DFT results

Task: estimate the DFT (PBEsol) result for rhombohedral ordered MgS0.8Se0.2 (R3m, rhombohedral).
Answer: formation energy -1.37 eV per atom

Q: What does SevenNet-l3i5 (machine-learned potential) give for hexagonal Na2ZnNbO4 (P-6m2, hexagonal)?
A: The elastic constant C44 is 24.16 GPa and the Poisson's ratio (Hill average) is 0.386.